## bare Mo(110) surface, C atom (bonded to 3 H and C; one of 3 alike) of intact adsorbed tBuNH2, coverage 0.89 per nm²
RPBE ΔSCF on r²SCAN+rVV10 geometries results
remark: its lab check passed, but had no case like this
C 1s BE (vs. E$_F$, one-point calibration to experiment): 284.94 eV

## bare AlN(10-10), C atom (in C2H6N; bonded to 3 H and N; C-N 1.42 Å) of reacted W(NtBu)2(NMe2)2 (split into C10H24N3W (on Al and N) and C2H6N (on Al)), coverage 0.59 per nm²
PBEsol ΔSCF on r²SCAN+rVV10 geometries results
remark: its lab check passed, but had no case like this; other products may be lower
C 1s BE (vs. E$_{vac}$ of the adsorbate-free surface, one-point calibration to experiment): 290.49 eV